Simulation summary

According to ωB97X-D3(BJ), the gas-phase protolysis Ta(CH3O)2(OH)3 + H2O → Ta(CH3O)(OH)4 + CH3OH has a reacting Ta-O bond length in reactant 1 of 1.89 Å, a Ta–O Mayer bond order in the first reactant (reacting bond) of 1.13, a Hirshfeld charge q_Ta in reactant 1 of 0.87 e, a length of the reacting H–O bond in the second reactant of 0.96 Å and a BO_Mayer(H–O) of the reacting bond in reactant 2 of 1.00.

At the harmonic transition-state theory on optB88-vdW//rev-vdW-DF2 level, H loss from BH<sub>2</sub>OCH(CH<sub>2</sub>N(CH<sub>3</sub>)<sub>2</sub>)(CH<sub>3</sub>)* to give BHOCH(CH<sub>2</sub>N(CH<sub>3</sub>)<sub>2</sub>)(CH<sub>3</sub>)* + H* on the Ni(111) facet (remark: the same calculation in rev-vdW-DF2 missed its lab check on barriers; a lower, chelated state may have been missed) shows a log10(k<sub>f</sub>/s⁻¹) at 200 °C of 13.0, a log10(k<sub>f</sub>/s⁻¹) at 300 °C of 13.1 and a log10(k<sub>f</sub>/s⁻¹) at 400 °C of 13.1.

According to RPBE, F_i at the Σ3 (111)[1-10] symmetric tilt GB of fluorite-structured NiSi<sub>2</sub> (1 solute atom per 0.88 nm²) (remark: not checked against measurements) has a Rice-Wang strengthening energy per solute atom (positive = strengthening, negative = embrittling), solute in its most stable site on either fracture surface of -2.35 eV.

At the PBE0-D3(BJ) on r2SCAN+rVV10 geometries level, the reaction Si-O + HCl → Si-Cl + H-O of one molecule with one Si-O bond in SiO<sub>2</sub> (amorphous, ordinary density, from bond switching) (on average for 3 bonds taken as representative) (remark: the same calculation in r2SCAN+rVV10 missed its lab check on reaction energies; the glass is a bond-switching model; at some sites the attacked bond doesn't fully break) shows a net reaction energy E<sub>rxn</sub> (reference: molecule in vacuum and empty glass matrix, negative values favorable) of 1.16 eV.

At the r²SCAN level, interstitial Ge in BN (F-43m) (in the lowest form on its migration path) (remark: a rival form or path lies close; not checked against measurements) shows a lowest principal value of the force dipole tensor at defect charge q = +2, Fermi level at the top of the valence band (positive when it dilates the crystal) of 40.6 eV, a middle principal elastic dipole moment at charge +2, Fermi level at VBM (sign convention: positive expands the crystal) of 43.5 eV and a largest eigenvalue of the defect force-dipole tensor at charge +2, with the Fermi level at the valence band edge (positive when the defect expands the lattice) of 71.2 eV.

According to DD-PBE0 on r2SCAN geometries, an extra Ir atom in amorphous TiO2 (charge +1, Fermi level at mid-gap, mean over cells' lowest sites) (remark: not checked against measurements; a learned potential made the glass) has an E<sub>sol</sub> (ref. free Ir atom) of -5.32 eV.

At the DD-PBE0 on HSE06 geometries level, Cr on Zr's site in monoclinic ZrO2 (P21/c) (charge 0, spin 1, about C1 symmetry, nucleus: Cr with 6 O at 1.79 to 2.33 Å, part of the defect and with the most spin) (remark: not checked against measurements) shows a ⁵³Cr quadrupole coupling constant of 20.2 MHz.

At the r2SCAN+rVV10 level, HNMe2 adsorbed on GaAs(100)-(2×2), ending in As dimers with one H each (0.78 intact molecules per nm²) shows a net Bader charge of the adsorbate of 0.05 e and an adsorption-induced change in vacuum level, ΔE<sub>vac</sub> of -0.33 eV.

At the rev-vdW-DF2 level, the reaction Ru(EtCp)2* → Ru(cyclo[C(CHCH3)CHCHCHCH])(EtCp)* + H* on Al-terminated RuAl(100) precovered with 22.3 Ru per nm² (A = 1.61 nm²) (remark: this method missed its lab check on clean surfaces' barriers; the search may have missed a lower arrangement of the layer) shows an E<sub>TS</sub> relative to the gas-phase reactant of -5.24 eV.

According to r2SCAN on r2SCAN+rVV10 geometries, a C atom (bonded to O and Mo; one of 5 alike) of intact adsorbed Mo(CO)6 on bare monoclinic HfO2(001) (coverage 0.95 per nm²) (remark: the surface is metastable, as it has a lower form; a bond of the surface opens) has a Bader effective charge of carbon in the ground state of 0.92 e, a Q<sub>Bader</sub> of C (final state, incl. core-hole charge) of 0.40 e, a ΔN<sub>Bader</sub> of the adsorbate (core-hole state minus ground state, overestimates charge transfer) of 0.16 and a max–min spread in initial-state C 1s chemical shifts among like atoms of 0.47 eV.

According to binary-encounter-Bethe (BEB) theory on G0W0 levels//ωB97X-D3(BJ), gaseous InH3(NH3) (name: amminetrihydridoindium) (remark: not checked against measurements) has an electron energy E<sub>max</sub> at peak ionization cross section of 72 eV.

According to rev-vdW-DF2, CH<sub>2</sub>CH<sub>2</sub>OH* on Mo(110) with C5H5 preadsorbed at 2.3 nm⁻² (A = 1.75 nm²) has a length of the O–H bond in the adsorbed state of 0.99 Å.

At the harmonic transition-state theory on RPBE//rev-vdW-DF2 level, HI* → H* + I*, NiSi(111), Ni/Si-terminated, 6.0 I·nm⁻² pre-adsorbed (A = 1.16 nm²) shows a log10 of the reactive sticking probability at 300 °C, assuming no blocking by the layer of -13.6.

According to rev-vdW-DF2, the band of the antisymmetric Si-C stretch of CH3 bonded to Si (mixed with the rock of CH3 bonded to Si; 2 modes per cell) at the reacting site after the step N-H* + SiMe3Cl → N-SiMe3* + HCl on β-Si<sub>3</sub>N<sub>4</sub>(0001) with surface densities of 6.0 nm⁻² for NH<sub>2</sub> and 6.0 nm⁻² for NH (simulation cell of 1.5 nm²) (remark: not checked against measurements; the product may have lower forms; less sure, as it couples to atoms that were held) has a surface-normal component of the infrared intensity per cell of 1.3 km/mol.

At the HSE06 on r2SCAN geometries level, an O atom (bonded to 2 In and 2 Zn; 2.75 Å from the defect) at interstitial H (charge -1; as H on metal; nearest metals Zn at 1.6 Å, In at 1.8 Å, Zn at 2.3 Å, Zn at 3.3 Å and In at 3.4 Å) in amorphous indium zinc oxide with an atomic In:Zn ratio of 1:2 (remark: such values missed their lab check; a learned potential made the glass; usually not the lowest form at this charge) shows a nuclear quadrupole coupling constant C_Q of ¹⁷O of -4.13 MHz.

According to PBE0-D3(BJ) on r2SCAN+rVV10 geometries, the reaction Si-O + HCl → Si-Cl + H-O of one molecule with one Si-O bond in amorphous SiOCN (hydrogen content 11 at.%, cell composition Si<sub>40</sub>O<sub>40</sub>N<sub>18</sub>C<sub>10</sub>H<sub>14</sub>) (attack on the Si of one SiO4 unit, at a 1.63 Å bond selected for a low-lying TS and product, leaving O shared by 2 Si at an angle of 144°) (remark: barely checked against measurements; the glass is a bond-switching model; probably about 0.2 eV too low, to judge by coupled cluster on molecules) has an E<sub>TS</sub> (vs. free gas + empty glass) of 0.41 eV and an activation barrier ΔE‡ referenced to the molecule's most stable precursor state at the bond of 0.97 eV.

At the RPBE ΔSCF on r2SCAN+rVV10 geometries level, a surface Ti atom (bonded to H and 7 Si, and to B of the adsorbate; level with the adsorbate-free surface's top heavy atom) beside intact adsorbed BH3 on clean C54 TiSi<sub>2</sub>(001) surface (surface coverage 0.64 nm⁻²) (remark: its lab check passed, but had no case like this; the thin slab distorts; the surface is metastable, as it has a lower form; a bond of the surface opens) shows a binding energy offset of the titanium 2p3/2 photoemission peak from the substrate's own peak of 0.50 eV.

At the LAK on r2SCAN geometries level, an O atom (bonded to 1 In and 3 Zn; 2.93 Å from the defect) at an O vacancy holding one H (charge -1; as H on metal; the missing O was bonded to 3 In and 1 Zn; nearest metals In at 2.0 Å, Zn at 2.4 Å, In at 2.4 Å, In at 2.5 Å and Zn at 2.9 Å) in amorphous phase of In-Ga-Zn-O with 2:1:3 cation stoichiometry (remark: such values missed their lab check; a learned potential made the glass; metals trap two of the electrons, and in HSE06 such forms are almost never as stable as charge +1; includes a lasting rearrangement of the glass) shows a nuclear quadrupole coupling constant C_Q of ¹⁷O of 2.58 MHz.

According to harmonic transition-state theory on rev-vdW-DF2, O<sub>3</sub>(ads) → O<sub>2</sub>(ads) + O(ads) on Ir(211) at an O precoverage of 9.1 nm⁻² (A = 1.09 nm²) (remark: this method missed its lab check on clean surfaces' barriers; the layer rearranges into a higher form than its reference, and a lower one may exist; the layer has a lower arrangement that the search missed; the search may have missed a lower arrangement of the layer; no saddle, as the path falls straight to the products) has a log10(k<sub>rev</sub>/s⁻¹) at 300 °C, per site at unit coverages of -9.7.

At the r2SCAN on r2SCAN+rVV10 geometries level, the reaction Si-O + CH3OH → Si-OCH3 + H-O of one molecule with one Si-O bond in La<sub>2</sub>Si<sub>2</sub>O<sub>7</sub> in the amorphous state (at one 1.63 Å bond picked for a low transition state and for a low product, with the attacked Si bonded to 4 O, and the leaving O to 1 Si and 2 La at angles of 100° and 130° to the bond) (remark: barely checked against measurements; a learned potential made the glass; other bonds change too; probably about 0.2 eV too low, to judge by coupled cluster on molecules; the search is unsure in glasses with a metal; the highest of 2 saddles; includes the molecule's move from another atom, where it may react more easily) shows an activation barrier ΔE‡ referenced to the molecule's most stable precursor state at the bond of 0.24 eV.

According to HSE06 on r2SCAN geometries, an O atom (bonded to 1 In and 2 Ga; 3.41 Å from the defect) at interstitial H (charge -1; as H on metal; nearest metals Ga at 1.6 Å, In at 2.0 Å, In at 3.3 Å, Ga at 3.4 Å and Ga at 3.5 Å) in amorphous indium gallium oxide with an atomic In:Ga ratio of 1:5 (remark: such values missed their lab check; a learned potential made the glass; usually not the lowest form at this charge) has a nuclear quadrupole coupling constant C_Q of ¹⁷O of 6.64 MHz.

At the DD-r2SCAN level, the (Cd<sub>Ga</sub>–V<sub>N</sub>) defect complex in wurtzite GaN (ground-state structure at each charge state q) (remark: not checked against measurements) shows an algebraically smallest eigenvalue of P<sub>ij</sub>, the elastic dipole tensor, in the 0 charge state (positive if the crystal expands) of 1.0 eV, a second-largest principal component of the elastic dipole tensor for charge state 0 (positive if the defect expands the lattice) of 4.5 eV and a maximum eigenvalue of the elastic dipole tensor P<sub>ij</sub> for q = 0 (positive = expansive) of 5.6 eV.

At the ωB97M-V//ωB97X-D3(BJ) level, the vapor-phase ligand metathesis of TaHI<sub>4</sub> with SiH<sub>4</sub> giving TaH<sub>2</sub>I<sub>3</sub> and SiH<sub>3</sub>I (remark: not checked against measurements) shows a 298 K reaction enthalpy of 52.2 kJ/mol, a reaction free energy ΔG at 100 °C and 1 bar of 42.4 kJ/mol, a reaction free energy ΔG at 200 °C and 1 bar of 39.1 kJ/mol, a reaction free energy ΔG at 300 °C and 1 bar of 35.7 kJ/mol and a reaction free energy ΔG at 400 °C and 1 bar of 32.1 kJ/mol.

According to HSE, Si<sub>i</sub> in α-quartz GeO<sub>2</sub> (remark: a lower state may be missing; a charge may not be stable; the guest may have taken a host atom's site; this method missed its lab check on levels) has a photoluminescence linewidth at 300 K for recombination of a conduction-band electron with the defect in charge state +3 of 0.75 eV.

At the HSE06 ΔSCF on r2SCAN+rVV10 geometries level, a Cl atom (bonded to Si, and to Ti of the surface) of intact adsorbed SiMe3Cl on TiO<sub>2</sub>(101) (anatase, clean surface) (surface coverage 0.86 nm⁻²) (remark: its lab check passed, but had no case like this; at best metastable, as a reacted form is lower) shows a Cl 2p3/2 core ionization energy (relative to the vacuum level of the surface with no adsorbate, calibrated using one experimental peak) of 205.20 eV.

According to r2SCAN+rVV10//rev-vdW-DF2, the deposition of MoSi<sub>2</sub>(s) from MoCl<sub>5</sub>(g) and 13/3 SiH<sub>3</sub>Cl(g), releasing 7/3 SiCl<sub>4</sub>(g) and 13/2 H<sub>2</sub>(g) (remark: this method missed its lab check, putting depositions too far uphill) has a ΔE<sub>rxn</sub> (electronic) of -5.40 eV, a Δ<sub>r</sub>G at 200 °C, p<sub>i</sub> = 1 bar for every gas of -6.81 eV, a Δ<sub>r</sub>G at 300 °C, p<sub>i</sub> = 1 bar for every gas of -7.06 eV and a Δ<sub>r</sub>G at 400 °C, p<sub>i</sub> = 1 bar for every gas of -7.31 eV.

According to rev-vdW-DF2 with spin-orbit coupling, monolayer boron phosphide on a polar monolayer of α-In2Se3-type Ga2S3 (2×2 on √3×√3 cells, rotated by 30°, the polar layer strained to fit, the polar layer's dipole towards boron phosphide, which lies on its fourfold side) (remark: not checked against measurements) has a valence band maximum relative to the vacuum above, at K in the supercell's folded zone of -5.316 eV, a layer-projected weight of the valence band maximum (VBM) on layer 1 from the bottom of 3 %, a layer-projected weight of the valence band maximum (VBM) on layer 2 from the bottom of 97 %, a conduction band minimum relative to the vacuum above (at K in the supercell's folded zone) of -4.407 eV, a layer 1 contribution to the CBM (layers counted from the bottom) of 4 % and a layer 2 contribution to the CBM (layers counted from the bottom) of 96 %.

According to LAK on r2SCAN+rVV10 geometries, HfS2 (P-3m1) with P on 1.04% of the S sites (3.1×10²⁰ cm⁻³) (bulk layered crystal, periodic array of neutral dopants, at the undoped r2SCAN+rVV10 lattice, no spin-orbit coupling) (remark: not checked against measurements; one dopant per cell can't show mixed charge states) has a number of free carriers each dopant contributes to the host bands of 0.00.

According to rev-vdW-DF2//r2SCAN+rVV10, the etch step (*NH)(*O)Si(OH)2 + H2O(g) → (*O)Si(OH)3 + *NH2 (H2O breaking the Si-N back bond, with a neighbouring group of the surface as the proton's relay; once the site has reacted with 1 H2O) on amorphous Si<sub>2</sub>N<sub>2</sub>O with surface concentrations [NH<sub>2</sub>] = 1.7 nm⁻², [OH] = 3.4 nm⁻² and [NH] = 3.4 nm⁻² (surface Si with pre-reaction bonds to O of 1.62, 1.63 and 1.66 Å and to N of 1.71 Å, of which the 1.71 Å one breaks, lateral cell area 1.18 nm²) (remark: r2SCAN+rVV10 missed its lab check on barriers; its edge-sharing tetrahedra may be unusually reactive; one patch of a glass that a learned potential made; one site of one small amorphous model; the surface is metastable, as it has a lower form) has an activation energy from the adsorbed state of 2.18 eV, a transition-state energy minus the sum of the isolated reactant energies of 1.45 eV and an E<sub>a</sub>,rev of 0.58 eV.

At the HSE level, interstitial O near the interface of Al2O3 on cation-terminated In0.5Ga0.5As(001) (6.0 Å into the In0.5Ga0.5As from interface 2, the lower cation-terminated (001) face of In0.5Ga0.5As against Al2O3, bonded to 1 As + 1 Ga + 1 In at charge +2, bonded to 2 Ga + 2 In at charge -2) (remark: one site in one model; one charge is only metastable; its depth differs with its charge; this method missed its lab check; includes rebonding) shows a vertical CTL from q = +1 to q = 0 with respect to the In<sub>0.5</sub>Ga<sub>0.5</sub>As VBM of 0.99 eV, an E<sub>relax</sub> after vertical transition (+1 → 0) of 1.14 eV and an offset ΔQ of the potential energy minima in the configuration coordinate diagram, +1/0 of 20.9 amu^½ Å.

According to r²SCAN, an additional Ar atom in a-MoN (mean of the values at each cell's most stable position) (remark: a most stable site has a host atom moved to another place, and a lower one may have been missed; a learned potential made the glass) has a distance from Ar to the nearest host atom of 2.64 Å and a nearest-neighbour count of Ar of 12.7.

At the harmonic transition-state theory on optB88-vdW//rev-vdW-DF2 level, the reaction Rh(acac)3* + O* → Rh(CH3C(O)CHC(CH2)O)(acac)2* + OH* on Rh(211) precovered with 5.6 O per nm² (1.78 nm² cell, acac: acetylacetonate) (remark: the same calculation in rev-vdW-DF2 missed its lab check on clean surfaces' barriers; the layer rearranges into a higher form than its reference, and a lower one may exist; may be too fast, as any rise to the separated fragments isn't counted) shows a log10 of the forward rate constant in s⁻¹ at 200 °C, per site at unit coverages of 0.7, a log10 of the forward rate constant in s⁻¹ at 300 °C, per site at unit coverages of 2.6 and a log10 of the forward rate constant in s⁻¹ at 400 °C, per site at unit coverages of 4.1.